First-principles data

Stillinger-Weber (force field) run on Cd3Hg3S5Se (#156), -3% (0001) biaxial strain finished: energy relative to the unstrained cell = 18.07 meV/atom, mean in-plane stress, positive in tension = -3.904 GPa
GFN1-xTB (tight binding) run on CoNi4Si10 (I4/mmm), +0.5% biaxial strain in the (001) plane finished: energy relative to the unstrained cell = 0.088 meV/atom, mean in-plane stress, positive in tension = 0.283 GPa
PET-OMat-S (machine-learned potential) run on TaMoS4, sheet, +3% biaxial strain in its plane finished: energy relative to the unstrained cell = 23.62 meV/atom, mean in-plane stress, positive in tension = 3.848 N/m
PET-OMat-S (machine-learned potential) run on MnFe3Ge8 (C222), -2% uniaxial strain along [010] finished: energy relative to the unstrained cell = 3.883 meV/atom, uniaxial stress, positive in tension = -4.304 GPa
r2SCAN+rVV10 run on Ca2ScVO6 (I4/m), -1% biaxial strain in the (001) plane finished: energy relative to the unstrained cell = 2.204 meV/atom, mean in-plane stress, positive in tension = -3.169 GPa
PBE+D3(BJ) run on SnGeSSe3 (Pm), +2.4% biaxial strain in the (001) plane, other dimensions held finished: energy relative to the unstrained cell = 11.01 meV/atom, mean in-plane stress, positive in tension = 3.164 GPa
r2SCAN run on NaLi2Bi3S6 (#12), -1.5% (010) biaxial strain finished: energy relative to the unstrained cell = 2.896 meV/atom, mean in-plane stress, positive in tension = -1.417 GPa
PET-OMAD-S (machine-learned potential) run on B2AsSb (#156), -0.8% (0001) biaxial strain finished: energy relative to the unstrained cell = 1.701 meV/atom, mean in-plane stress, positive in tension = -2.170 GPa
PET-OMat-S (machine-learned potential) run on SnPbGe2Si16 (#6), +4.5% (001) biaxial strain, out-of-plane dimension fixed finished: energy relative to the unstrained cell = 46.04 meV/atom, mean in-plane stress, positive in tension = 6.607 GPa
rigid-ion Morse (force field) run on rutile TiO2 (P42/mnm), +2.4% biaxial strain in the (110) plane finished: energy relative to the unstrained cell = 18.22 meV/atom, mean in-plane stress, positive in tension = 11.10 GPa
MACE-MPA-0 (machine-learned potential) run on VNb2TaO8 (P2/m), +1% uniaxial strain along [100] finished: energy relative to the unstrained cell = 0.373 meV/atom, uniaxial stress, positive in tension = 1.000 GPa
PBEsol run on ordered HgSe0.5Te0.5 (#156), uniaxially strained by +3% along [11-20] finished: energy relative to the unstrained cell = 3.036 meV/atom, uniaxial stress, positive in tension = 1.030 GPa
MACE-MPA-0 (machine-learned potential) run on ordered NiGe0.25Si0.75 (#146), applied [11-20]–[0001] shear of +2.4% finished: energy relative to the unstrained cell = 1.008 meV/atom, shear stress = 1.158 GPa
SevenNet-0 (machine-learned potential) run on ScAu2FeO4 (#12), +1% (001) biaxial strain, out-of-plane dimension fixed finished: energy relative to the unstrained cell = 2.067 meV/atom, mean in-plane stress, positive in tension = 2.357 GPa
PBE+D3(BJ) run on rhombohedral Bi2Se3, +1.6% (0001) biaxial strain finished: energy relative to the unstrained cell = 3.577 meV/atom, mean in-plane stress, positive in tension = 1.260 GPa
PBE run on Li2HfWO6 (#146), uniaxially strained by -3% along [0001] finished: energy relative to the unstrained cell = 6.358 meV/atom, uniaxial stress, positive in tension = -6.025 GPa
PBEsol run on MgCdZn2O4 (#38), uniaxially strained by -1% along [100] finished: energy relative to the unstrained cell = 0.408 meV/atom, uniaxial stress, positive in tension = -1.045 GPa
SevenNet-0 (machine-learned potential) run on ZrMoN2 (#164), +1.5% (0001) biaxial strain, out-of-plane dimension fixed finished: energy relative to the unstrained cell = 9.177 meV/atom, mean in-plane stress, positive in tension = 8.347 GPa
PET-OMAD-S (machine-learned potential) run on Zr2HfTaGe4 (#47), +1% (010) biaxial strain finished: energy relative to the unstrained cell = 3.531 meV/atom, mean in-plane stress, positive in tension = 3.065 GPa
EAM (force field) run on fluorite-type Al2Cu, -2% (001) biaxial strain finished: energy relative to the unstrained cell = 11.77 meV/atom, mean in-plane stress, positive in tension = -6.085 GPa
revPBE+D3(BJ) run on ordered NaBr0.25Cl0.75 (#221), +3% (001) biaxial strain finished: energy relative to the unstrained cell = 8.102 meV/atom, mean in-plane stress, positive in tension = 1.739 GPa
PBEsol+D3(BJ) run on wurtzite ZnS (#186), -1% (0001) biaxial strain finished: energy relative to the unstrained cell = 2.280 meV/atom, mean in-plane stress, positive in tension = -1.677 GPa
vdW-DF-cx run on CaSrNF (#160), +1% (0001) biaxial strain, out-of-plane dimension fixed finished: energy relative to the unstrained cell = 1.939 meV/atom, mean in-plane stress, positive in tension = 1.751 GPa
MACE-MPA-0 (machine-learned potential) run on MgZr2TiBi2 (#71), -1% (001) biaxial strain (remark: doubtful: it relaxed to a cell whose proportions differ from the given one's by over 8%) finished: energy relative to the unstrained cell = 1.640 meV/atom, mean in-plane stress, positive in tension = -1.190 GPa